First-principles data

Cu5In2Zn in P4/mmm, No. 123 / r²SCAN / states at the Fermi level per eV per atom of its element (Cu 3d) 0.069 / states at the Fermi level per eV per atom of its element (Zn 3d) 0.007 / states at the Fermi level per eV per atom of its element (In 5s) 0.061 / states at the Fermi level per eV per atom of its element (In 5p) 0.37
C15H12Cl4N4S4 in C2/c, No. 15 / r²SCAN+rVV10 / formation energy -0.01 eV/atom